Within ωB97M-V//ωB97X-D3(BJ), the loss of CO from RhBr(CO)₂ to give RhBr(CO) in the gas phase (remark: not checked against measurements) is found to have a bond dissociation energy at 0 K of 1.64 eV.
Within scalar-relativistic CCSD(T), an isolated neutral N–Co atom pair (lowest electronic state found, relative to the separated-atom limit) (remark: not checked against measurements; less sure, as one determinant describes the pair poorly) is found to have an interaction energy (0.45 Å apart) of 548.3 eV.
the water-solvated [As(C₂O₄)(OH)] complex (trigonal pyramidal, singlet, ligand bound by 2 carboxyl O; ligand, in any protonation state: oxalate) was studied in ωB97M-V/SMD//B3LYP-D4 with no outer waters, where its HOMO energy equals -10.730 eV, its LUMO energy (may be a diffuse state) equals 0.283 eV, its continuum solvation energy equals -117.8 kJ/mol and its dipole moment equals 12.67 D.
the gas-phase dissociative electron attachment e⁻ + WEtCl5 → WCl5⁻ + C2H5 was studied in PBE0-D3(BJ)//ωB97X-D3(BJ) (remark: not checked against measurements), where its thermochemical threshold energy at 0 K equals -2.39 eV.
An O atom (neighbours Ga at 1.77 Å (which has 3 O), Zn at 1.96 Å (5 O), Zn at 1.99 Å (4 O); 2.62 Å from the defect) at an O vacancy holding two H (charge +1; as two H on metals; the missing O was bonded to 2 Ga and 1 Zn; nearest metals Zn at 1.8 Å, Ga at 1.9 Å, Ga at 2.2 Å, Ga at 3.0 Å and Ga at 3.3 Å) in amorphous ternary oxide containing gallium and zinc in a mole ratio of 2 to 1 was studied in r²SCAN (remark: a learned potential made the glass; the structure isn't a minimum in HSE06; this form is never the stable one in HSE06), where its isotropic ¹⁷O hyperfine coupling equals -15.2 MHz, its principal ¹⁷O hyperfine value (smallest in size) equals 1.8 MHz, its principal ¹⁷O hyperfine value (middle in size) equals 2.1 MHz and its principal ¹⁷O hyperfine value (largest in size) equals -49.5 MHz.
A free-standing 2.31 nm thick (100) film of Ir [Fm-3m] (12 atomic layers, 300 K, current along [011]) was studied in PBEsol + non-self-consistent spin-orbit coupling on rescaled r2SCAN geometries (remark: not checked against measurements), where its ballistic conductance per width equals 44.3 G₀/nm, its ballistic conductance per cross-sectional area equals 1.49 ×10¹⁵ S/m², its ratio to the bulk's ballistic conductance per area equals 0.769 and its ratio to the bulk's conductivity (at the same constant relaxation time) equals 0.621.
An In atom (neighbours O at 2.09, 2.11, 2.20, 2.25 and 2.32 Å; H at 2.00 Å; nearest metal In at 2.98 Å; 2.0 Å from the defect) at an O vacancy holding one H (charge 0; as H on metal; the missing O was bonded to 1 In and 2 Ga; nearest metals Ga at 1.8 Å, Ga at 1.9 Å, In at 2.2 Å, Ga at 3.5 Å and Ga at 3.8 Å) in In-Ga-Zn oxide (amorphous, 2:3:1 metal atomic ratio) was studied in HSE06 on r2SCAN geometries (remark: not checked against measurements; a learned potential made the glass; this method's Ga and In couplings were 30 to 70% too small in two measured radicals; the isotropic part lacks core polarization; this form is never the stable one in HSE06), where its isotropic ¹¹⁵In hyperfine coupling equals -105 MHz, its principal ¹¹⁵In hyperfine value (smallest in size) equals -97.0 MHz, its principal ¹¹⁵In hyperfine value (middle in size) equals -108 MHz and its principal ¹¹⁵In hyperfine value (largest in size) equals -110 MHz.
Within r2SCAN+rVV10, the reaction P=O + HF → P(F)-OH of one molecule with one P=O bond in Si₂₈B₆P₄O₇₅ model of BPSG with three B and two P for every 14 Si (at one 1.46 Å bond picked for a low transition state and for a low product, with the attacked P bonded to 4 O, and the double bond's O to 1 P, before the molecule comes) (remark: the glass is a bond-switching model) is found to have a Bader charge of the attacked P of 3.74 e and a Bader charge of the double bond's O of -1.46 e.
SiH₂I₂* dissociation to SiHI₂* + H* at the (111) surface of copper was studied in r2SCAN+rVV10//rev-vdW-DF2 (remark: the same calculation in rev-vdW-DF2 missed its lab check; an adsorbate has partly split; the barrier may be far too high, as the path may not begin at the reactant's lowest pose; it probably has a faster way to split; only an estimate, as no saddle converged; a reactant or product has no intact minimum), where its activation barrier from the adsorbed reactant equals 0.51 eV.
A Zn_{Ga} center in InGaZnO₄ [P2/m, monoclinic] (no cation disorder, lowest-energy defect geometry at each charge) was studied in HSE (remark: the supercell may bias an open shell's anisotropy; not checked against measurements), where its change in formation energy at a hydrostatic volume change of -1.5% (charge +1, Fermi level at the valence band top) equals 107 meV, its change in formation energy at a hydrostatic volume change of +1.5% (charge +1, Fermi level at the valence band top) equals -114 meV, its change in formation energy at -2% biaxial strain in the (001) plane (charge +1, Fermi level at the valence band top) equals 67 meV, its change in formation energy at +2% biaxial strain in the (001) plane (charge +1, Fermi level at the valence band top) equals -47 meV, its change in formation energy at -1% strain under uniaxial stress along [100] (charge +1, Fermi level at the valence band top) equals -1 meV and its change in formation energy at +1% strain under uniaxial stress along [100] (charge +1, Fermi level at the valence band top) equals 0 meV.
an isolated pair of neutral Mg and Ga atoms (lowest electronic state found, relative to the separate atoms) was studied in scalar-relativistic Hartree-Fock (remark: not checked against measurements), where its interaction energy (1.8 Å apart) equals 4.233 eV, its interaction energy (2 Å apart) equals 2.363 eV, its interaction energy (2.2 Å apart) equals 1.259 eV, its interaction energy (2.4 Å apart) equals 0.582 eV and its interaction energy (2.6 Å apart) equals 0.267 eV.
A Sn_{Zr} center in ferroelectric orthorhombic ZrO₂ was studied in DD-RSH-CAM (remark: this charge state isn't settled), where its distance from the Sn atom to its nearest neighbour, O (charge +2) equals 1.97 Å, its displacement of the Sn atom from the lattice site (charge +2) equals 0.33 Å, its distance from the Sn atom to its nearest neighbour, O (charge 0) equals 2.01 Å, its displacement of the Sn atom from the lattice site (charge 0) equals 0.12 Å, its distance from the Sn atom to its nearest neighbour, O (charge -2) equals 2.18 Å and its displacement of the Sn atom from the lattice site (charge -2) equals 0.16 Å.
Within ωB97M-V//ωB97X-D3(BJ), the gas-phase dissociative electron attachment e⁻ + SnEtCl3 → SnEtCl2⁻ + Cl (remark: not checked against measurements) is found to have a thermochemical threshold energy at 0 K of 0.68 eV.
one Mo atom on suspended single-layer 1T-HfS₂ with a closest-spaced pair of V_S, one per face was studied in HSE06+rVV10 on r2SCAN+rVV10 geometries (remark: not checked against measurements; assumes that the spin changes freely), where its barrier to pass through the sheet from where it lands equals 1.69 eV.
A freestanding 1.78-nm-thick (0001)-oriented thin film of Co [P6₃/mmc, hexagonal] (9 ML, T = 300 K, I ∥ [11̄00]) was studied in GGA-PBEsol (remark: not checked against measurements), where its ballistic conductance per width (Fermi level shifted by -0.2 eV) equals 25.9 G₀/nm, its ballistic conductance per width (Fermi level shifted by -0.1 eV) equals 25.8 G₀/nm, its ballistic conductance per width (Fermi level shifted by +0.1 eV) equals 27.0 G₀/nm and its ballistic conductance per width (Fermi level shifted by +0.2 eV) equals 27.8 G₀/nm.
Within GGA-PBEsol, La/Al co-doped CaTiO₃ perovskite (6 La replacing Ca and 6 Al replacing Ti per 8 f.u.) (one quasi-random cell, stress-free, space group Amm2, pseudocubic axes a ≤ b ≤ c, single domain at 0 K and fixed strain) (remark: the same calculation in r2SCAN+rVV10 missed its lab check; r2SCAN+rVV10 overestimates undoped CaTiO3's permittivity) is found to have a mean static permittivity of 35.3, a static permittivity along a of 41.0, a static permittivity along b of 32.4 and a static permittivity along c of 32.4.
Within LC-ωPBE-D3(BJ)/SMD//B3LYP-D4, the aqueous oxidation of the Si-Si bond of Si(OSiH3)(SiH3)2-SiH3 (a cluster model of silicon under its native oxide) by HO2⁻ (with 3 extra water molecules treated explicitly, 1 mol L⁻¹ etchant, oxidation via a multistep mechanism) (remark: this method missed its lab check; in ωB97M-V/SMD it lies below a neighboring minimum, so is no barrier from that side) is found to have a Gibbs energy of the first transition state relative to the separated reactants (Si-O forms, 25 °C) of 20.6 kJ/mol.
Within LDA on r2SCAN+rVV10 geometries, the 180° polarization domain wall on (213̄0) in wurtzite-structure ZnO (IDB* with kinks 2.5 u.c. apart, migration step = shift of the existing kinks, +1% biaxial strain ⊥ c) (remark: not checked against measurements) is found to have a wall energy of 198.7 mJ/m² and a barrier for the whole wall to move one step of 83.5 mJ/m².
the gas-phase reaction BBr3(PMe3) → BBr3 + PMe3 was studied in CCSD(T)//PBE0-D3(BJ), where its bond dissociation enthalpy at 298 K equals 147.4 kJ/mol.
Within r2SCAN+rVV10, a full inhibitor layer of 3-hexyne (bound by hexyne + H* → C6H11*) on Cu2O(100) with 5.6 bridging OH per nm² (a model of copper's native oxide) (1.43 nm² cell, 2.8 molecules per nm²) (remark: this layer may not form) is found to have a mean length of the C-O bonds to the surface of 1.35 Å, a mean length of the C-Cu bonds to the surface of 2.14 Å, a mean Bader charge of a molecule's largest adsorbed fragment of 0.57 e and a change in the cell's dipole moment from the uninhibited surface (positive if its positive end points outward) of 0.28 e Å.
an isolated neutral Ne–Kr atom pair (lowest electronic state found, relative to the separated-atom limit) was studied in scalar-relativistic Hartree-Fock (remark: the same calculation in r2SCAN missed its lab check on noble gases' repulsion below 80 eV), where its interaction energy (1 Å apart) equals 65.61 eV, its interaction energy (1.1 Å apart) equals 45.35 eV, its interaction energy (1.2 Å apart) equals 32.76 eV, its interaction energy (1.3 Å apart) equals 24.27 eV, its interaction energy (1.4 Å apart) equals 18.04 eV and its interaction energy (1.5 Å apart) equals 13.27 eV.
A Ti_{Ge} center in diamond-cubic Ge (spin magnetic moments of 0 and 1 μB in charge states 0 and -1, respectively) was studied in r²SCAN (remark: such values missed their lab check), where its emission width at 0 K (hole capture at charge -1) equals 0.05 eV.
a 3-atom Sb cluster on bare GaN(10-10) (unreacted with the surface) was studied in r2SCAN+rVV10 (remark: this method missed its lab check), where its energy of the heaped or upright form less the flat-lying form equals 1.25 eV.
Within r2SCAN+rVV10//rev-vdW-DF2, dissociation of adsorbed AlH₂(N(CH₃)₃) into adsorbed AlH₂ and adsorbed N(CH₃)₃ on Al/Ir-terminated IrAl(110) (remark: the same calculation in rev-vdW-DF2 missed its lab check; a bond is so stretched that an adsorbate may be little more than its pieces; only an estimate, as no saddle converged) is found to have an activation barrier from the adsorbed reactant of 0.98 eV.
Within PBE0-D3(BJ)//ωB97X-D3(BJ), the gas-phase dissociation SnMe3(OH) → SnMe3 + OH (remark: not checked against measurements) is found to have a bond dissociation energy at 0 K of 3.94 eV.
monoclinic (P21/c) ZrO2 with Si on 6.25% of the cation sites (clamped to the polar phase's (001) plane at 0% biaxial strain, in its own lowest orientation, one quasi-random Zr30Si2O64 cell) was studied in r2SCAN+rVV10, where its mean Born effective charge of Si equals 3.82 e, its mean Born effective charge of Zr equals 5.28 e and its mean Born effective charge of O equals -2.60 e.
An O atom (bonded to 3 In and 1 Zn at 1.96 to 2.25 Å) in amorphous In-Ga-Zn oxide (In:Ga:Zn = 2:1:1) (defect-free, quenched sample 1) was studied in HSE06 on r2SCAN geometries (remark: such values missed their lab check; a learned potential made the glass), where its quadrupole coupling C_Q of ¹⁷O equals 2.53 MHz.
thermal ALD of rhodium on Rh(111) with RhCp(CO)2 as the precursor and HCOOH as the co-reactant (doses: 10 Pa for 2 s then 100 Pa for 10 s, with 5 s purges) was studied in a mean-field microkinetic model on RPBE//rev-vdW-DF2 (worse than guessing on published processes) (remark: this model missed its lab check; the model has no sink for the precursor's carbon, so any that stays limits growth; no growth of Rh, with solid C favoured; that may be false, as this functional puts deposition too far uphill), where its net Rh growth per cycle (100 °C) equals 0.00 atoms/nm², its net Rh growth per cycle (200 °C) equals 0.00 atoms/nm² and its net Rh growth per cycle (400 °C) equals 0.012 atoms/nm².
Within r2SCAN ΔSCF on r2SCAN+rVV10 geometries, a C atom (in C4H15HfN2O3Si; bonded to 3 H and N; C-N 1.47 Å; one of 3 alike) of the adsorbed product of the step Hf-O-H* + SiH(NMe2)3 → Hf-O-SiH(NMe2)2* + HNMe2 (earlier: HfCl4 binds at O-H and loses Cl as HCl, then H2O replaces the grafted group's Cl with OH, releasing HCl (three times)) on hydroxylated α-cristobalite SiO₂(101) (single silanols, 4.9 OH/nm²) (surface concentration Γ = 0.61 nm⁻²) (remark: its lab check passed, but had no case like this; the product may have lower forms) is found to have a core-level C 1s binding energy (from the vacuum level of the adsorbate-free surface, calibrated to one measured line) of 291.74 eV.
Within GGA-PBEsol, the S-on-Ni substitutional defect at a CsCl-type NiAl Σ5 (210)[001] symmetric tilt CSL boundary (GB solute coverage = 1.36 atoms nm⁻²) (remark: not checked against measurements) is found to have a segregation energy from the same sort of site in bulk NiAl (negative if bound) (most stable site) of -1.33 eV.
Within GGA-PBEsol, rocksalt-structured Al₀.₆₇Sc₀.₃₃N with substitutional B at a cation fraction of 2.08% (cell and ions relaxed to zero stress, single Al₃₁Sc₁₆BN₄₈ SQS cell) (remark: not checked against measurements) is found to have a lattice constant a of 4.214 Å.
the second transition state in the aqueous cleavage of the Al-N bond of Al(OH)2(H2O)-NHAl(OH)2(H2O) (a cluster model of AlN) by HO2⁻ (keeping its O-O bond) (3 further explicit waters, etchant at 1 mol/L, a path on which the metal first binds the new group; at this point: Al-N breaks) was studied in B3LYP-D4/C-PCM, where its Al-N distance (bond to the leaving group) equals 3.057 Å and its magnitude of the imaginary frequency equals 102 cm-1.